Computed values

PBEsol ΔSCF on r²SCAN+rVV10 geometries gives a surface Al atom (bonded to 3 O, and to Cl of the adsorbate; 0.5 Å above the adsorbate-free surface's top heavy atom) beside reacted SiCl4 (split into Cl3Si (on Al and O) and Cl (on Al)) on clean α-Al2O3(0001) (adsorption density 0.73 nm⁻²) (remark: its lab check passed, but had no case like this; other products may be lower) an Al 2p3/2 core-level shift with respect to the substrate line of -0.72 eV.